Computed values

Within r²SCAN, the Ni$_{2}$Cu (001) surface (C2/c) (6.1 Å film) is found to have a calculated bandgap energy of 0.0 eV.

A Sb dopant on a Si site (site 4 of 6) in Si$_{8}$CGe$_{7}$ (Pmm2) (1 in 16) was studied in HSE, where its calculated occupied-unoccupied gap equals 0.000 eV.

Within GGA-PBEsol, Ru$_{6}$RhAl$_{7}$ (P4/mmm) is found to have an electronic density of states near the Fermi level (within about 0.4 eV) of 0.690 states/eV per atom, a G$_{Hill}$ of 115.8 GPa, a Hill Young's modulus E$_{H}$ of 295.3 GPa, a single-crystal elastic constant C11 of 344.3 GPa, a single-crystal elastic constant C12 of 156.0 GPa and a single-crystal elastic constant C13 of 155.3 GPa.

Within HISS, the Co$_{2}$PtAl$_{3}$ (101) surface (P4/mmm) (10.7 Å film) is found to have an electronic density of states near the Fermi level (within about 0.2 eV) of 0.195 states/eV per atom.

Within r²SCAN+SOC, a neutral Hf-on-Zn antisite (site 2 of 2) in Hf$_{4}$CuZn$_{3}$ (P4/mmm) (32-atom cell, from the pure elements) (remark: doubtful: it includes the strain energy of another functional's geometry) is found to have a defect formation enthalpy ΔH$_{f}$ of 1.4 eV.

A K dopant on a La site (9-fold site) in ordered La$_{4}$As$_{2.5}$P$_{0.5}$ (I$\bar{4}$) (1 in 16) was studied in GGA-PBEsol, where its electronic density of states near the Fermi level (within about 0.4 eV) equals 0.769 states/eV per atom.

Pd5S2 (C2/c) was studied in GGA-PBEsol (remark: without LO-TO splitting), where its highest optical phonon frequency at Γ equals 335 cm-1.

A Fe dopant on a W site (next to 4 V and 4 W) in NbVW$_{2}$ (F$\bar{4}$3m) (12.5% Fe) was studied in HSE, where its electronic density of states near the Fermi level (within about 0.4 eV) equals 0.547 states/eV per atom.